DFT results

DFT (r2SCAN) predicts that Mn3FeCo4 (space group P4/mmm) has a highest magnetic moment on any atom of 3.13 μB, a μ_0M_s of 2.17 T, an abs((N_↑ − N_↓)/(N_↑ + N_↓)) at EF of 79 % and an energy of the lowest non-ferromagnetic order relative to the ferromagnetic state of 86 meV per magnetic atom.
DFT (r2SCAN) gives magnesium ferrite (MgFe2O4) (space group Fd-3m) a highest magnetic moment on any atom of 3.92 μB, a μ_0M_s of 0.00 T and an energy of the lowest non-ferromagnetic order relative to the ferromagnetic state of -26 meV per magnetic atom. When it is measured, the ordered moment is 2.48 μB (spinel, for Fe, Fe3+ on octahedral B site, 14 mol% Mg on A sites, neutron diffraction) and the saturation magnetisation is 0.138 T (magnesioferrite).
r2SCAN+U predicts that ZrMnLa2O6 (space group P21/c) has a highest magnetic moment on any atom of 4.25 μB, a μ_0M_s of 0.00 T and an energy of the lowest non-ferromagnetic order relative to the ferromagnetic state of -2 meV per magnetic atom.
OFR2 gives MnFeSi2 (space group P21) a highest magnetic moment on any atom of 0.83 μB, a μ_0M_s of 0.27 T, an abs((N_↑ − N_↓)/(N_↑ + N_↓)) at EF of 93 % and an energy of the lowest non-ferromagnetic order relative to the ferromagnetic state of 9 meV per magnetic atom.
DFT (r2SCAN) predicts that Ni4CoLa (space group Cmmm) has a highest magnetic moment on any atom of 1.92 μB, a μ_0M_s of 0.44 T, an abs((N_↑ − N_↓)/(N_↑ + N_↓)) at EF of 58 % and an energy of the lowest non-ferromagnetic order relative to the ferromagnetic state of 26 meV per magnetic atom.
DFT (r2SCAN) predicts that Al4AuCeGe2 (space group R-3m) (remark: the magnetic order is undecided) has a highest magnetic moment on any atom of 1.04 μB, a μ_0M_s of 0.00 T and an abs((N_↑ − N_↓)/(N_↑ + N_↓)) at EF of 66 %.
DFT (r2SCAN) predicts that In3RuY4 (space group P4/mmm) (remark: the magnetic order is undecided) has a highest magnetic moment on any atom of 0.12 μB, a μ_0M_s of 0.02 T, an abs((N_↑ − N_↓)/(N_↑ + N_↓)) at EF of 6 % and an energy of the lowest non-ferromagnetic order relative to the ferromagnetic state of 4 meV per magnetic atom.
DFT (r2SCAN) gives CaCu5-type lanthanum pentanickel (space group P6/mmm) a highest magnetic moment on any atom of 0.50 μB, a μ_0M_s of 0.25 T, an abs((N_↑ − N_↓)/(N_↑ + N_↓)) at EF of 56 % and an energy of the lowest non-ferromagnetic order relative to the ferromagnetic state of 25 meV per magnetic atom.
DFT (r2SCAN) gives Co2Sc7Te2 (space group Imm2) a highest magnetic moment on any atom of 0.31 μB, a μ_0M_s of 0.00 T, an abs((N_↑ − N_↓)/(N_↑ + N_↓)) at EF of 0.00 % and an energy of the lowest non-ferromagnetic order relative to the ferromagnetic state of -8 meV per magnetic atom.
DFT (r2SCAN) predicts that Ga5Ni3Dy2 (space group Ibam) (remark: 4f moments left out; the magnetic order is undecided) has a highest magnetic moment on any atom of 0.24 μB, a μ_0M_s of 0.00 T, an abs((N_↑ − N_↓)/(N_↑ + N_↓)) at EF of 0.00 % and an energy of the lowest non-ferromagnetic order relative to the ferromagnetic state of -1 meV per magnetic atom.
DFT (r2SCAN) predicts that GdLa2O3 (space group P-3m1) has a highest magnetic moment on any atom of 6.88 μB, a μ_0M_s of 0.00 T, an abs((N_↑ − N_↓)/(N_↑ + N_↓)) at EF of 0.00 % and an energy of the lowest non-ferromagnetic order relative to the ferromagnetic state of -13 meV per magnetic atom.
r2SCAN+U gives NiCu2SiO5 (space group C2/c) a highest magnetic moment on any atom of 1.69 μB, a μ_0M_s of 0.00 T and an energy of the lowest non-ferromagnetic order relative to the ferromagnetic state of -38 meV per magnetic atom.
DFT (r2SCAN) predicts that Al3RhZr2 (space group R-3m) has a highest magnetic moment on any atom of 0.41 μB, a μ_0M_s of 0.16 T, an abs((N_↑ − N_↓)/(N_↑ + N_↓)) at EF of 19 % and an energy of the lowest non-ferromagnetic order relative to the ferromagnetic state of 4 meV per magnetic atom.
DFT (r2SCAN) predicts that Al5RuMn4 (space group P4/m) has a highest magnetic moment on any atom of 3.28 μB, a μ_0M_s of 0.00 T, an abs((N_↑ − N_↓)/(N_↑ + N_↓)) at EF of 0.00 % and an energy of the lowest non-ferromagnetic order relative to the ferromagnetic state of -20 meV per magnetic atom.
DFT (r2SCAN) gives CaFe2O4-type Ru2NaO4 a highest magnetic moment on any atom of 0.80 μB, a μ_0M_s of 0.00 T, an abs((N_↑ − N_↓)/(N_↑ + N_↓)) at EF of 0.00 % and an energy of the lowest non-ferromagnetic order relative to the ferromagnetic state of -10 meV per magnetic atom.
DFT (r2SCAN) gives InSc6S3 (space group P21/m) (remark: the magnetic order is undecided) a highest magnetic moment on any atom of 0.21 μB, a μ_0M_s of 0.00 T, an abs((N_↑ − N_↓)/(N_↑ + N_↓)) at EF of 0.00 % and an energy of the lowest non-ferromagnetic order relative to the ferromagnetic state of -2 meV per magnetic atom.